First-principles data

compound & space group & system & method & remark & surface energy σ [J m⁻²] \\
\hline
Pd3Rh (1 0 0) surface & I4/mmm, #139 & 5.8 Å thick layer & r2SCAN & doubtful: it includes the strain energy of another functional's geometry & 1.9 \\